{"formula": "CdZn2Se3", "sg": "P21/m", "case": "sheet, 2 layers", "xc": "optPBE-vdW", "ionisation energy [eV]": 6.07}
{"formula": "ordered Hf0.75Ti0.25SSe", "sg": "Cm, No. 8", "case": "two-dimensional structure, 1 layer", "xc": "MVS", "ionisation energy [eV]": 6.33}
{"formula": "MnGa2O4", "sg": "C2/m", "case": "(010) surface, 7.5 Å film", "xc": "DFT (PBEsol)", "remark": "not the ground state", "ionisation energy [eV]": 4.23}
{"formula": "(11-20)-oriented ordered ZnS0.2Se0.6Te0.2 surface", "sg": "R3m, No. 160", "case": "6.0 Å film", "xc": "PBEsol+D3(BJ)", "ionisation energy [eV]": 5.71}
{"formula": "(11-20)-oriented MgYCuP2 surface", "sg": "P3m1, No. 156", "case": "4.0 Å film", "xc": "r2SCAN+D3(BJ)", "ionisation energy [eV]": 4.19}
{"formula": "In2S3", "sg": "Cmc21, No. 36", "case": "two-dimensional structure, 1 layer", "xc": "HSE06+D3", "ionisation energy [eV]": 7.42}
{"formula": "FrLuS2", "sg": "R-3m", "case": "(11-20) surface, 6.0 Å film", "xc": "hybrid DFT (HSE06)", "ionisation energy [eV]": 4.29}
{"formula": "(110)-oriented Fr3FeF6 surface", "sg": "Fm-3m, No. 225", "case": "13.5 Å film", "xc": "sX-LDA", "ionisation energy [eV]": 8.56}
{"formula": "Cd2ZnSe3", "sg": "P3m1", "case": "(11-20) surface, 8.4 Å film", "xc": "DFT (PBEsol)", "ionisation energy [eV]": 5.72}
{"formula": "(11-20)-oriented GdCuO2 surface", "sg": "R-3m, No. 166", "case": "5.4 Å film", "xc": "hybrid DFT (HSE06)", "ionisation energy [eV]": 4.21}
{"formula": "(010)-oriented ordered In0.2Ga0.2Al0.6Sb surface", "sg": "Imm2, No. 44", "case": "4.4 Å film", "xc": "hybrid DFT (HSE06)", "ionisation energy [eV]": 5.30}
{"formula": "NaCrSe2", "sg": "R3m", "case": "(11-20) surface, 7.4 Å film", "xc": "r2SCAN+rVV10", "ionisation energy [eV]": 4.65}
{"formula": "(010)-oriented In2GaP2Sb surface", "sg": "Cm, No. 8", "case": "8.4 Å film", "xc": "DFT (LDA)", "ionisation energy [eV]": 5.12}
{"formula": "SbGaSe2Te", "sg": "Pm", "case": "sheet, 1 layer", "xc": "HSE06+D3", "remark": "doubtful", "ionisation energy [eV]": 5.95}
{"formula": "(110)-oriented Rb2TeO2F4 surface", "sg": "C2/m, No. 12", "case": "10.4 Å film", "xc": "HISS", "ionisation energy [eV]": 7.75}
{"formula": "WSTe", "case": "two-dimensional structure", "xc": "hybrid DFT (HSE06)", "ionisation energy [eV]": 5.29}
{"formula": "(010)-oriented Rb2PdO2 surface", "sg": "Immm, No. 71", "case": "6.1 Å film", "xc": "DFT (LDA)", "ionisation energy [eV]": 1.18}
{"formula": "CaTiN2", "sg": "Pmmn", "case": "(100) surface, 3.6 Å film", "xc": "DFT (LDA)", "ionisation energy [eV]": 3.77}
{"formula": "(001)-oriented NdAsO4 surface", "sg": "I41/a, No. 88", "case": "5.7 Å film", "xc": "r2SCAN+SOC", "ionisation energy [eV]": 6.72}
{"formula": "Ca2MnI6", "case": "Ag substituting for Mn in a sheet, 1 in 4", "xc": "hybrid DFT (HSE06)", "remark": "doubtful: the cell's symmetry or starting geometry may have kept it from a lower structure", "ionisation energy [eV]": 6.71}
{"formula": "(100)-oriented MgTl2Cl4 surface", "sg": "C2/m, No. 12", "case": "11.6 Å film", "xc": "MS0", "ionisation energy [eV]": 6.54}
{"formula": "BaSrMgAs2", "sg": "Cmc21", "case": "(110) surface, 13.1 Å film", "xc": "DFT (r2SCAN)", "ionisation energy [eV]": 2.86}
{"formula": "Sb2STe2", "sg": "P2/m, No. 10", "case": "two-dimensional structure, 3 layers", "xc": "r2SCAN+D3(BJ)", "ionisation energy [eV]": 5.06}
{"formula": "(110)-oriented Pb2HgO2Cl2 surface", "sg": "C2/m, No. 12", "case": "11.0 Å film", "xc": "HSE03", "ionisation energy [eV]": 6.67}
{"formula": "CdAt2", "sg": "R-3m", "case": "sheet, 1 layer", "xc": "r2SCAN+D3(BJ)", "ionisation energy [eV]": 6.05}
{"formula": "(010)-oriented Ba4SbBr5 surface", "sg": "C2/m, No. 12", "case": "9.8 Å film", "xc": "mBEEF", "ionisation energy [eV]": 4.22}
{"formula": "(11-20)-oriented SrGa2Si2 surface", "sg": "P-3m1, No. 164", "case": "4.2 Å film", "xc": "DFT (r2SCAN)", "ionisation energy [eV]": 3.98}
{"formula": "(11-20)-oriented ordered Hg0.25Zn0.75S surface", "sg": "P3m1, No. 156", "case": "5.8 Å film", "xc": "hybrid DFT (HSE06)", "ionisation energy [eV]": 6.69}
{"formula": "ordered SnS1.5Te0.5", "case": "two-dimensional structure", "xc": "HISS", "ionisation energy [eV]": 6.73}
{"formula": "Ga5AlN3Sb3", "sg": "Cm", "case": "(010) surface, 11.1 Å film", "xc": "DFT (PBEsol)", "ionisation energy [eV]": 4.73}
{"formula": "Sr3BeN2O", "sg": "P4/mmm", "case": "(110) surface, 5.3 Å film", "xc": "BEEF-vdW", "ionisation energy [eV]": 2.94}
{"formula": "(010)-oriented SrMgZn2F8 surface", "sg": "Cmmm, No. 65", "case": "7.0 Å film", "xc": "DFT (r2SCAN)", "ionisation energy [eV]": 8.13}